formula  space group  case  theory  remark  result
monoclinic HfO2  P21/c  Si on Hf's site next to a vacancy of O, charge -1, spin 1/2, on the O site with 3 Hf at a mean 2.08 Å, about C1 symmetry, nucleus: O with 3 Hf at 2.04 to 2.14 Å, 2.88 Å from the atom with the most spin  HSE06  -  PAW-sphere p spin population of the atom 0.006 electrons
bare silicon (001) wafer surface, 2×1 reconstructed  -  reaction SnCl2(g) → SnCl2* (addition to dangling bonds; the Sn atom bridges the two sites) at the two atoms of one dimer (bare Si and bare Si), 2.36 nm² cell  r2SCAN+rVV10  this method missed its lab check on barriers; no saddle was found  barrier height with respect to the start of the path 0.00 eV
pristine Ir(111)  -  S atom (bonded to 2 O, and to 2 Ir of the surface) of intact adsorbed SO2, coverage 0.98 per nm²  PBEsol ΔSCF on r2SCAN+rVV10 geometries  not checked against measurements  work-function-corrected S 2p3/2 binding energy shift vs. S with 2 bonded O neighbours in SO₂ vapour (Φ of the adsorbate-free surface added) -3.79 eV
B at the Σ11 (113)[1-10] symmetric tilt grain boundary in fcc Cu  -  one solute atom per 0.85 nm²  r²SCAN  only its sign was checked against measurements  solute-induced change in the work of separation per solute atom in the Rice-Wang model, lowest-energy site on either fracture surface (negative = embrittling) 0.31 eV; solute-induced change in work of separation, with the solute at its most stable site on either fracture surface 0.06 J m-2
dissociative ionization of gaseous SnF₃Cl into SnF₃ + Cl⁺ + 2 e⁻ by electron impact  -  -  ωB97M-V//ωB97X-D3(BJ)  not checked against measurements  Eth (thermochemical, 0 K) 16.53 eV
second intermediate in the aqueous cleavage of the Si-Ge bond of SiH2F-GeH3 (a cluster model of SiGe) by F⁻  -  3 further explicit waters, etchant at 1 mol/L, associative path; at this point: adduct  B3LYP-D4/C-PCM  -  internuclear distance of the scissile Si–Ge bond to the leaving group 2.531 angstrom; new-bond length d(Si–O) 2.210 angstrom; ∠(new bond, bond to LG) 85 °
the reaction BH2OH* → BH2* + OH* on Mo(111)  -  -  optB88-vdW//rev-vdW-DF2  the same calculation in rev-vdW-DF2 missed its lab check  activation barrier relative to the adsorbed reactant 0.34 eV; energy of the activated complex relative to the reactant in the gas phase -1.41 eV
Si₃N₄(0001) (β phase) covered by NH₂ at 6.0 per nm² and NH at 6.0 per nm²  -  etch step (*N)2(*NH)SiF + H2O(g) → (*N)(*NH)SiF(OH) + *NH (H2O breaking the Si-N back bond (to *N)), 1.50 nm² cell  r2SCAN+rVV10  -  length of the newly formed Si-O bond in the product 1.67 angstrom; length of the newly formed N-H bond in the product 1.02 angstrom
bare Pt(111) surface  -  one impact of a neutral 14.3 eV Xe atom, incident at 45° from the normal, on a line that passes 0.94 Å from Pt at the top and 1.90 Å from Pt at the top, slab at 0 K, depths below the host's highest atom, negative above it  r2SCAN molecular dynamics  one trajectory, not a mean  projectile depth after 90.4 fs -1.65 angstrom; projectile depth after 101.5 fs -1.58 angstrom; projectile depth after 130.6 fs -1.87 angstrom; projectile depth after 170.1 fs -2.58 angstrom; projectile depth after 228.3 fs -3.73 angstrom; projectile depth after 267.2 fs -4.49 angstrom
aqueous [MoCl3(OH)(H2O)2]⁻  -  octahedral, quartet  ωB97M-V/SMD//B3LYP-D4 with no outer waters  -  HOMO eigenvalue -7.563 eV; E(LUMO) (may correspond to a diffuse state) 0.572 eV; continuum solvation energy -329.7 kJ/mol; dipole moment about the center of mass 14.35 D
InGaZnO4 (R3m) with Al on 25% of the Ga sites (3.1×10²¹ cm⁻³)  -  crystal with Ga and Zn in separate layers, periodic array of neutral dopants, at the undoped r2SCAN lattice, no spin-orbit coupling  r²SCAN  not checked against measurements  conduction-band velocity normalised to the undoped value, after correction for supercell folding, at the energy to which one electron per dopant would fill the band 0.98; conduction-band unfolding weight at the nominal Fermi energy for one electron per impurity 98 %; fraction of conduction-band weight on aluminum at the level one electron per dopant would fill to 1.3 %; host CB weight on the substitution site before doping (at EF for one electron per dopant) 4.3 %
RuAl (ruthenium aluminide)  No. 221  F trapped at a vacancy of Ru, F next to 2 Al and 2 Ru  r²SCAN  -  lowest of the three local vibrational mode energies of F (host atoms fixed) 22 meV; F vibrational energy ħω (middle of three modes, frozen host lattice) 25 meV; energy of the highest of the three local vibrational modes of F in a frozen host lattice 33 meV
MoSi₂ (molybdenum disilicide)  No. 139  titanium-for-silicon substitution, rich limits set by the pure elements or spontaneous vacancies, ignoring other compounds  RPBE on r2SCAN geometries  not checked against measurements; may not be converged with the cell's size  dissolution energy of Ti from bulk Ti (Mo-rich) 0.20 eV; dissolution energy of Ti from bulk Ti (Si-rich) 0.89 eV
CHCCHCC on a ScSi(010) surface terminated by both Sc and Si atoms (indexed with c < a < b)  -  -  rev-vdW-DF2  -  q_ads (Bader) -2.61 e; ΔWF on adsorption, 1.16 nm² per adsorbate 0.65 eV; highest unscaled harmonic adsorbate frequency ω_max 2953 cm^-1
Ta self-diffusion in bulk bcc Ta  -  -  RPBE  the same calculation in r2SCAN missed its lab check  Arrhenius activation energy for diffusion, including any point-defect formation term 3.58 eV
clean In₂O₃(111) slab with the bixbyite structure  -  ligand transfer O* + SF4 → O-SF3* + F*, which hands F to a top In atom (originally bonded to 5 O), 1.78 nm² cell  RPBE//r2SCAN+rVV10  not checked against measurements  ΔE_ads before reaction (negative if bound) 0.05 eV